When KLaMnTe3 in No. 63 is calculated with HSE06 hybrid DFT, the theoretical band gap is 2.25 eV.

When Zr3Rh4Ge4 in No. 71 is calculated with r2SCAN meta-GGA, the ratio of absorption cross-section to particle volume for a small sphere suspended in water at wavelengths of 400 to 700 nm is 13 μm²/μm³ and the ratio of absorption cross-section to particle volume for a small sphere suspended in water at wavelengths of 700 to 1350 nm is 4.4 μm²/μm³.

When Y2RhIrGa in No. 44 is calculated with r2SCAN meta-GGA, the avg. Im ε_inter for λ from 800 to 2500 nm is 32.

When (NH4)2Mg(SO4)2·6H2O in No. 14 is calculated with r2SCAN+rVV10, the conduction-band effective mass at 6° from [10−1] is 0.53 m₀, the electron eff. mass (21° off the (100) normal) is 0.54 m₀ and the conduction-band effective mass along b is 0.55 m₀.

We ran r2SCAN+U+rVV10 on Rb2Cu3PaCl12 in No. 12 and found that its nearest-neighbour bond length d(Cu–Cl) is 2.27 Å, its nearest-neighbour bond length d(Pa–Cl) is 2.54 Å and its nearest-neighbour bond length d(Rb–Cl) is 3.26 Å.

When CsVOF3 in Pbam is calculated with r2SCAN+U, the enthalpy of formation is -3.01 eV/atom.

We ran r2SCAN meta-GGA on KAsO3 in P-1 and found that its enthalpy of formation is -1.67 eV/atom.

When Pd3B in No. 44 is calculated with r2SCAN meta-GGA, the enthalpy of formation is -0.22 eV/atom.

We ran r2SCAN meta-GGA on LaWMoSi2C in No. 47 and found that its EFG V_zz (C) is 2.59 ×10²¹ V/m² and its C-site field-gradient asymmetry parameter is 0.22.

We ran r2SCAN+rVV10 shifted to the HSE06 gap on Ba2SrBi2 in No. 72 and found that its theoretical absorption edge offset above E_g is 0.44 eV, its direct absorption onset at α = 10 μm⁻¹ is 1.94 eV, its direct absorption coefficient at 589 nm is 17 per μm and its ideal solar cell efficiency η (thickness L = 0.5 μm, direct absorption) is 18.2 %.

When Sc2Ni17C3 in No. 166 is calculated with r2SCAN meta-GGA, the enthalpy of formation is -0.07 eV/atom.

We ran r2SCAN meta-GGA on ScHf5Zr6 in No. 65 and found that its EFG V_zz (Sc) is 0.72 ×10²¹ V/m², its Sc-site field-gradient asymmetry parameter is 0.64, its magnitude of the Sc quadrupole coupling constant is 3.82 MHz and its highest pure quadrupole resonance frequency of scandium is 0.783 MHz.

When Pt3Ag in No. 123 is calculated with r2SCAN meta-GGA, the ratio of absorption cross-section to particle volume for a small sphere suspended in water at wavelengths of 400 to 700 nm is 15 μm²/μm³ and the ratio of absorption cross-section to particle volume for a small sphere suspended in water at wavelengths of 700 to 1350 nm is 2.8 μm²/μm³.

When V3Cr2Ga2 in No. 12 is calculated with r2SCAN meta-GGA, the volume is 13.6 A^3/atom.

When Cu6Zn3Sn3Se4S8 in No. 8 is calculated with r2SCAN meta-GGA, the elastic stiffness C46 is 0.0 GPa.

When Sr4MnTiO8 in No. 65 is calculated with r2SCAN+U, the hole effective mass along b is 1.2 m₀, the effective hole mass parallel to a is 2.8 m₀ and the m_h* along c is 3.2 m₀.

When Rb2AuO2 in No. 139 is calculated with r2SCAN+rVV10, the E_hull is 37 meV per atom, the atomisation energy per atom is 3.28 eV/atom, the ρ is 5.76 g cm⁻³ and the formation enthalpy with spin-orbit coupling is -1.058 eV/atom.

We ran r2SCAN meta-GGA on Mg3Mn4S8 in No. 12 and found that its magnetic moment per atom is 0.53 μB/atom.

When VBr3 (vanadium(III) bromide) in No. 2 is calculated with r2SCAN+U+rVV10, the intralayer hole effective mass is 2.1 m₀, the hole DOS mass m_dh is 2.4 m₀, the effective DOS N_v (T = 300 K) is 9.2e+19 cm^-3, the energy separation to the next valence band of the same spin is 0.19 eV and the energy separation between the spin-up and spin-down valence-band maxima is 0.67 eV.

When BaSrNiIr in No. 160 is calculated with r2SCAN+rVV10, the average Ba Bader charge is 0.88 e, the average Sr Bader charge is 0.97 e, the average Ni Bader charge is -0.45 e and the average Ir Bader charge is -1.41 e.

We ran r2SCAN+rVV10 on Ca2NiGe in No. 160 and found that its modulus of rigidity (G) is 14.5 GPa, its Young's modulus (Y) is 37.9 GPa, its Poisson's ratio ν is 0.31, its ρ is 3.27 g cm⁻³, its bulk modulus B is 29.3 GPa and its Ranganathan–Ostoja-Starzewski anisotropy index is 3.6.

When Sr8Bi5As in No. 82 is calculated with r2SCAN+rVV10, the average Sr Bader charge is 1.36 e, the average Bi Bader charge is -1.77 e and the average As Bader charge is -2.00 e.

When Rh2CrAl in No. 123 is calculated with r2SCAN meta-GGA, the nearest-neighbour bond length d(Rh–Al) is 2.60 Å and the nearest-neighbour bond length d(Rh–Cr) is 2.60 Å.

We ran r2SCAN meta-GGA on SrCaMgGa in No. 216 and found that its intraband plasma frequency is 4.39 eV, its square root of the mean-square Fermi velocity is 6.25 ×10⁵ m/s and its ρλ is 16.5 ×10⁻¹⁶ Ω m².